Computed values

- Sr2ZrPbO6 (space group R3): PBEsol incompressibility 132 GPa